* bare TiN(100) versus amorphous Si3N4 with 4.3 NH2 and 4.3 NH per nm², initial uptake of RuO4 after the inhibitor pyridine (100 Pa; a layer with a one-molecule gap in each cell wherever it stays), precursor at 10 Pa: transition-state theory on rev-vdW-DF2//r2SCAN+rVV10 (no better than guessing on published processes) (remark: this method missed its lab check on sticking probabilities; first steps on ideal surfaces, not a film's selectivity; one patch of a glass that a learned potential made; the slab has a lower form; this approach missed its lab check on selectivity; uptake on TiN(100) may be too high) log₁₀ of the uptake-rate ratio of TiN(100) to Si3N4 at 150 °C 9.5, log₁₀ of the uptake-rate ratio of TiN(100) to Si3N4 at 250 °C 9.0